Computed values

triclinic SnPb3SSe3 (P1, no. 1), neutral missing Pb atom (v_Pb) (site 3 of 3), vs. pure elements, 32 atoms/cell by DFT (r2SCAN) → formation energy 1.69 eV
monoclinic Sc6N5 (C2/m, no. 12), neutral missing N atom (v_N) (site 2 of 3), supercell of 33 atoms, under scandium-rich conditions by hybrid DFT (HSE06) (remark: doubtful: it includes the strain energy of another functional's geometry) → formation energy 0.36 eV
monoclinic AlAg7 (C2/m, no. 12), neutral missing Ag atom (v_Ag) (next to 12 Ag), supercell of 32 atoms, under silver-rich conditions by hybrid DFT (HSE06) (remark: doubtful: it includes the strain energy of another functional's geometry) → formation energy 0.79 eV
Ni2CuSb (Fm-3m), neutral Cu vacancy, 32-atom cell, from the pure elements by MACE-MPA-0 (machine-learned potential) → formation energy 0.16 eV